Task: estimate the G0W0@ωB97X-D3(BJ)//ωB97X-D3(BJ) result for gaseous SnMe(CF3) (name: methyl(trifluoromethyl)tin).
Answer: binding energy of occupied level 1 (counted from the highest, with levels of like energy grouped) 9.1 eV

Task: estimate the G0W0@ωB97X-D3(BJ)//ωB97X-D3(BJ) result for gaseous CHF2Cl (name: chlorodifluoromethane).
Answer: binding energy of occupied level 1 (counted from the highest, with levels of like energy grouped) 12.6 eV, binding energy of occupied level 2 (counted from the highest, with levels of like energy grouped) 12.7 eV, binding energy of occupied level 3 (counted from the highest, with levels of like energy grouped) 14.1 eV, binding energy of occupied level 4 (counted from the highest, with levels of like energy grouped) 15.8 eV, binding energy of occupied level 5 (counted from the highest, with levels of like energy grouped) 16.1 eV and binding energy of occupied level 6 (counted from the highest, with levels of like energy grouped) 16.5 eV

Q: What does G0W0@ωB97X-D3(BJ)//ωB97X-D3(BJ) give for gaseous Zn(EtCp) (name: (ethylcyclopentadienyl)zinc) (remark: not checked against measurements)?
A: The binding energy of occupied level 1 (counted from the highest, with levels of like energy grouped) is 7.7 eV, the binding energy of occupied level 2 (counted from the highest, with levels of like energy grouped) is 8.3 eV, the binding energy of occupied level 3 (counted from the highest, with levels of like energy grouped) is 8.5 eV, the binding energy of occupied level 4 (counted from the highest, with levels of like energy grouped) is 12.2 eV, the binding energy of occupied level 5 (counted from the highest, with levels of like energy grouped) is 12.7 eV and the binding energy of occupied level 6 (counted from the highest, with levels of like energy grouped) is 13.1 eV.

Q: What does G0W0@ωB97X-D3(BJ)//ωB97X-D3(BJ) give for gaseous SnMe(NH2) (name: amido(methyl)tin)?
A: The binding energy of occupied level 1 (counted from the highest, with levels of like energy grouped) is 8.4 eV.

Q: What does G0W0@ωB97X-D3(BJ)//ωB97X-D3(BJ) give for gaseous ZrO(OH) (name: hydroxooxozirconium) (remark: not checked against measurements)?
A: The binding energy of occupied level 1 (counted from the highest, with levels of like energy grouped) is 6.8 eV, the binding energy of occupied level 2 (counted from the highest, with levels of like energy grouped) is 10.9 eV, the binding energy of occupied level 3 (counted from the highest, with levels of like energy grouped) is 11.3 eV, the binding energy of occupied level 4 (counted from the highest, with levels of like energy grouped) is 12.2 eV, the binding energy of occupied level 5 (counted from the highest, with levels of like energy grouped) is 12.5 eV and the binding energy of occupied level 6 (counted from the highest, with levels of like energy grouped) is 16.6 eV.

Task: estimate the G0W0@ωB97X-D3(BJ)//ωB97X-D3(BJ) result for gaseous PbBr3 (name: lead tribromide) (remark: not checked against measurements).
Answer: binding energy of occupied level 1 (counted from the highest, with levels of like energy grouped) 9.5 eV, binding energy of occupied level 2 (counted from the highest, with levels of like energy grouped) 10.9 eV, binding energy of occupied level 3 (counted from the highest, with levels of like energy grouped) 11.2 eV, binding energy of occupied level 4 (counted from the highest, with levels of like energy grouped) 11.4 eV, binding energy of occupied level 5 (counted from the highest, with levels of like energy grouped) 11.7 eV and binding energy of occupied level 6 (counted from the highest, with levels of like energy grouped) 12.0 eV

Task: estimate the G0W0@ωB97X-D3(BJ)//ωB97X-D3(BJ) result for gaseous ScI2 (name: scandium diiodide) (remark: not checked against measurements).
Answer: binding energy of occupied level 1 (counted from the highest, with levels of like energy grouped) 7.5 eV, binding energy of occupied level 2 (counted from the highest, with levels of like energy grouped) 9.8 eV, binding energy of occupied level 3 (counted from the highest, with levels of like energy grouped) 10.2 eV, binding energy of occupied level 4 (counted from the highest, with levels of like energy grouped) 11.2 eV, binding energy of occupied level 5 (counted from the highest, with levels of like energy grouped) 20.4 eV and binding energy of occupied level 6 (counted from the highest, with levels of like energy grouped) 38.2 eV

Task: estimate the G0W0@ωB97X-D3(BJ)//ωB97X-D3(BJ) result for gaseous BCl2(NCO) (name: dichloro(isocyanato)borane).
Answer: binding energy of occupied level 1 (counted from the highest, with levels of like energy grouped) 11.8 eV, binding energy of occupied level 2 (counted from the highest, with levels of like energy grouped) 12.1 eV, binding energy of occupied level 3 (counted from the highest, with levels of like energy grouped) 12.4 eV, binding energy of occupied level 4 (counted from the highest, with levels of like energy grouped) 12.4 eV, binding energy of occupied level 5 (counted from the highest, with levels of like energy grouped) 13.0 eV and binding energy of occupied level 6 (counted from the highest, with levels of like energy grouped) 14.1 eV

Task: estimate the G0W0@ωB97X-D3(BJ)//ωB97X-D3(BJ) result for gaseous CuH(hfac) (name: (hexafluoroacetylacetonato)hydridocopper) (remark: not checked against measurements).
Answer: binding energy of occupied level 1 (counted from the highest, with levels of like energy grouped) 10.2 eV, binding energy of occupied level 2 (counted from the highest, with levels of like energy grouped) 10.6 eV, binding energy of occupied level 3 (counted from the highest, with levels of like energy grouped) 11.1 eV, binding energy of occupied level 4 (counted from the highest, with levels of like energy grouped) 11.6 eV, binding energy of occupied level 5 (counted from the highest, with levels of like energy grouped) 12.1 eV and binding energy of occupied level 6 (counted from the highest, with levels of like energy grouped) 12.5 eV

Task: estimate the G0W0@ωB97X-D3(BJ)//ωB97X-D3(BJ) result for gaseous GeHEt2 (name: diethylhydridogermanium) (remark: not checked against measurements).
Answer: binding energy of occupied level 1 (counted from the highest, with levels of like energy grouped) 7.7 eV, binding energy of occupied level 2 (counted from the highest, with levels of like energy grouped) 10.0 eV, binding energy of occupied level 3 (counted from the highest, with levels of like energy grouped) 10.3 eV, binding energy of occupied level 4 (counted from the highest, with levels of like energy grouped) 10.7 eV, binding energy of occupied level 5 (counted from the highest, with levels of like energy grouped) 11.0 eV and binding energy of occupied level 6 (counted from the highest, with levels of like energy grouped) 12.7 eV

Task: estimate the G0W0@ωB97X-D3(BJ)//ωB97X-D3(BJ) result for gaseous GaMe(NH3) (name: ammine(methyl)gallium).
Answer: binding energy of occupied level 1 (counted from the highest, with levels of like energy grouped) 7.0 eV

Task: estimate the G0W0@ωB97X-D3(BJ)//ωB97X-D3(BJ) result for gaseous FeF(CO)4 (name: tetracarbonylfluoroiron) (remark: not checked against measurements).
Answer: binding energy of occupied level 1 (counted from the highest, with levels of like energy grouped) 8.3 eV, binding energy of occupied level 2 (counted from the highest, with levels of like energy grouped) 8.7 eV, binding energy of occupied level 3 (counted from the highest, with levels of like energy grouped) 9.1 eV, binding energy of occupied level 4 (counted from the highest, with levels of like energy grouped) 9.4 eV, binding energy of occupied level 5 (counted from the highest, with levels of like energy grouped) 9.6 eV and binding energy of occupied level 6 (counted from the highest, with levels of like energy grouped) 9.9 eV

Q: What does G0W0@ωB97X-D3(BJ)//ωB97X-D3(BJ) give for gaseous Ru(OAc)3 (name: tris(acetato)ruthenium) (remark: not checked against measurements)?
A: The binding energy of occupied level 1 (counted from the highest, with levels of like energy grouped) is 8.8 eV, the binding energy of occupied level 2 (counted from the highest, with levels of like energy grouped) is 9.3 eV, the binding energy of occupied level 3 (counted from the highest, with levels of like energy grouped) is 9.6 eV, the binding energy of occupied level 4 (counted from the highest, with levels of like energy grouped) is 10.8 eV, the binding energy of occupied level 5 (counted from the highest, with levels of like energy grouped) is 11.1 eV and the binding energy of occupied level 6 (counted from the highest, with levels of like energy grouped) is 11.3 eV.

Task: estimate the G0W0@ωB97X-D3(BJ)//ωB97X-D3(BJ) result for gaseous GaH2(AsH3) (name: (arsine)dihydridogallium) (remark: not checked against measurements).
Answer: binding energy of occupied level 1 (counted from the highest, with levels of like energy grouped) 6.8 eV, binding energy of occupied level 2 (counted from the highest, with levels of like energy grouped) 10.3 eV, binding energy of occupied level 3 (counted from the highest, with levels of like energy grouped) 10.7 eV, binding energy of occupied level 4 (counted from the highest, with levels of like energy grouped) 10.8 eV, binding energy of occupied level 5 (counted from the highest, with levels of like energy grouped) 11.1 eV and binding energy of occupied level 6 (counted from the highest, with levels of like energy grouped) 14.2 eV

Q: What does G0W0@ωB97X-D3(BJ)//ωB97X-D3(BJ) give for gaseous SnMe2(tBu) (name: (tert-butyl)dimethyltin) (remark: not checked against measurements)?
A: The binding energy of occupied level 1 (counted from the highest, with levels of like energy grouped) is 7.3 eV, the binding energy of occupied level 2 (counted from the highest, with levels of like energy grouped) is 8.8 eV, the binding energy of occupied level 3 (counted from the highest, with levels of like energy grouped) is 9.2 eV, the binding energy of occupied level 4 (counted from the highest, with levels of like energy grouped) is 9.8 eV, the binding energy of occupied level 5 (counted from the highest, with levels of like energy grouped) is 10.1 eV and the binding energy of occupied level 6 (counted from the highest, with levels of like energy grouped) is 11.8 eV.

Task: estimate the G0W0@ωB97X-D3(BJ)//ωB97X-D3(BJ) result for gaseous InOBr (name: bromooxoindium).
Answer: binding energy of occupied level 1 (counted from the highest, with levels of like energy grouped) 9.8 eV

Q: What does G0W0@ωB97X-D3(BJ)//ωB97X-D3(BJ) give for gaseous Si(NEt2)(OMe)2 (name: (diethylamido)dimethoxosilicon) (remark: not checked against measurements)?
A: The binding energy of occupied level 1 (counted from the highest, with levels of like energy grouped) is 7.4 eV, the binding energy of occupied level 2 (counted from the highest, with levels of like energy grouped) is 8.6 eV, the binding energy of occupied level 3 (counted from the highest, with levels of like energy grouped) is 9.2 eV, the binding energy of occupied level 4 (counted from the highest, with levels of like energy grouped) is 10.7 eV, the binding energy of occupied level 5 (counted from the highest, with levels of like energy grouped) is 11.1 eV and the binding energy of occupied level 6 (counted from the highest, with levels of like energy grouped) is 11.5 eV.

Q: What does G0W0@ωB97X-D3(BJ)//ωB97X-D3(BJ) give for gaseous InMeCl (name: chloro(methyl)indium) (remark: not checked against measurements)?
A: The binding energy of occupied level 1 (counted from the highest, with levels of like energy grouped) is 8.1 eV, the binding energy of occupied level 2 (counted from the highest, with levels of like energy grouped) is 10.3 eV, the binding energy of occupied level 3 (counted from the highest, with levels of like energy grouped) is 10.9 eV, the binding energy of occupied level 4 (counted from the highest, with levels of like energy grouped) is 11.0 eV, the binding energy of occupied level 5 (counted from the highest, with levels of like energy grouped) is 11.3 eV and the binding energy of occupied level 6 (counted from the highest, with levels of like energy grouped) is 13.2 eV.

Q: What does G0W0@ωB97X-D3(BJ)//ωB97X-D3(BJ) give for gaseous S2 (name: disulfur) (remark: not checked against measurements)?
A: The binding energy of occupied level 1 (counted from the highest, with levels of like energy grouped) is 9.6 eV, the binding energy of occupied level 2 (counted from the highest, with levels of like energy grouped) is 11.8 eV, the binding energy of occupied level 3 (counted from the highest, with levels of like energy grouped) is 13.2 eV, the binding energy of occupied level 4 (counted from the highest, with levels of like energy grouped) is 13.3 eV, the binding energy of occupied level 5 (counted from the highest, with levels of like energy grouped) is 14.0 eV and the binding energy of occupied level 6 (counted from the highest, with levels of like energy grouped) is 18.4 eV.

Task: estimate the G0W0@ωB97X-D3(BJ)//ωB97X-D3(BJ) result for gaseous SiMeCl (name: chloro(methyl)silicon).
Answer: binding energy of occupied level 1 (counted from the highest, with levels of like energy grouped) 9.1 eV, binding energy of occupied level 2 (counted from the highest, with levels of like energy grouped) 11.9 eV, binding energy of occupied level 3 (counted from the highest, with levels of like energy grouped) 12.2 eV, binding energy of occupied level 4 (counted from the highest, with levels of like energy grouped) 12.9 eV, binding energy of occupied level 5 (counted from the highest, with levels of like energy grouped) 14.7 eV and binding energy of occupied level 6 (counted from the highest, with levels of like energy grouped) 16.3 eV

Task: estimate the G0W0@ωB97X-D3(BJ)//ωB97X-D3(BJ) result for gaseous MoCpMe(CO) (name: carbonyl(cyclopentadienyl)(methyl)molybdenum) (remark: not checked against measurements; a ground state's spin is unsure).
Answer: binding energy of occupied level 1 (counted from the highest, with levels of like energy grouped) 6.9 eV, binding energy of occupied level 2 (counted from the highest, with levels of like energy grouped) 7.2 eV, binding energy of occupied level 3 (counted from the highest, with levels of like energy grouped) 7.5 eV, binding energy of occupied level 4 (counted from the highest, with levels of like energy grouped) 7.7 eV, binding energy of occupied level 5 (counted from the highest, with levels of like energy grouped) 8.8 eV and binding energy of occupied level 6 (counted from the highest, with levels of like energy grouped) 9.1 eV

Task: estimate the G0W0@ωB97X-D3(BJ)//ωB97X-D3(BJ) result for gaseous ZrH2F (name: fluorodihydridozirconium) (remark: not checked against measurements).
Answer: binding energy of occupied level 1 (counted from the highest, with levels of like energy grouped) 7.8 eV, binding energy of occupied level 2 (counted from the highest, with levels of like energy grouped) 10.5 eV, binding energy of occupied level 3 (counted from the highest, with levels of like energy grouped) 11.3 eV, binding energy of occupied level 4 (counted from the highest, with levels of like energy grouped) 15.2 eV, binding energy of occupied level 5 (counted from the highest, with levels of like energy grouped) 15.6 eV and binding energy of occupied level 6 (counted from the highest, with levels of like energy grouped) 34.7 eV